Q: What does r2SCAN+rVV10 give for hydroxylated wurtzite ZnO(0001), with 5.6 bridging OH per nm² (remark: the slab has an unscreened polarization field; a thin slab's edges, which may be those of its other face)?
A: The valence band maximum relative to the vacuum level is -4.23 eV and the conduction band minimum relative to the vacuum level is -2.66 eV.

Task: estimate the r2SCAN+rVV10 result for bare β-Si3N4(10-10) (remark: a thin slab's edges, which may be those of its other face).
Answer: valence band maximum relative to the vacuum level -5.13 eV and conduction band minimum relative to the vacuum level -3.23 eV

Q: What does r2SCAN+rVV10 give for bare GaSb(110) (remark: a thin slab's edges, which may be those of its other face)?
A: The valence band maximum relative to the vacuum level is -4.71 eV and the conduction band minimum relative to the vacuum level is -4.04 eV.

Task: estimate the rev-vdW-DF2 result for free-standing monolayer 1T-ZrS2 (remark: such values missed their lab check).
Answer: valence band maximum relative to the vacuum level -6.59 eV

Task: estimate the r2SCAN+rVV10 result for monolayer MoS2 (remark: a thin slab's edges, which may be those of its other face).
Answer: valence band maximum relative to the vacuum level -6.16 eV and conduction band minimum relative to the vacuum level -4.39 eV

Task: estimate the HSE06+D3(BJ)//r2SCAN+rVV10 result for bare α-quartz SiO2(0001), closed by siloxane bridges (remark: a thin slab's edges, which may be those of its other face).
Answer: valence band maximum relative to the vacuum level -9.68 eV and conduction band minimum relative to the vacuum level -1.99 eV

Q: What does HSE06//r2SCAN+rVV10 give for amorphous HfO2 with 6.7 F per nm² (remark: one small patch, and a learned potential made the glass; the surface is metastable, as it has a lower form; a thin slab's edges, which may be those of its other face)?
A: The valence band maximum relative to the vacuum level is -7.78 eV and the conduction band minimum relative to the vacuum level is -2.33 eV.

Q: What does HSE06//r2SCAN+rVV10 give for bare hexagonal La2O3(0001) (remark: a thin slab's edges, which may be those of its other face)?
A: The valence band maximum relative to the vacuum level is -6.36 eV.

Q: What does HSE06//r2SCAN+rVV10 give for Ge(100)-(2×1), with one Cl on each dimer atom (remark: a thin slab's edges, which may be those of its other face)?
A: The valence band maximum relative to the vacuum level is -6.63 eV and the conduction band minimum relative to the vacuum level is -4.96 eV.

Q: What does HSE06//r2SCAN+rVV10 give for bare In0.5Ga0.5As(110) (remark: the alloy is an ordered stand-in; a thin slab's edges, which may be those of its other face)?
A: The valence band maximum relative to the vacuum level is -5.28 eV and the conduction band minimum relative to the vacuum level is -3.84 eV.

Q: What does HSE06//r2SCAN+rVV10 give for InP(100)-(2×2), ending in P dimers with one H each (remark: a thin slab's edges, which may be those of its other face)?
A: The valence band maximum relative to the vacuum level is -5.15 eV and the conduction band minimum relative to the vacuum level is -3.74 eV.

Task: estimate the dielectric-dependent range-separated hybrid r2SCAN result for free-standing monolayer 1T-HfS2 (remark: such values missed their lab check).
Answer: valence band maximum relative to the vacuum level -7.50 eV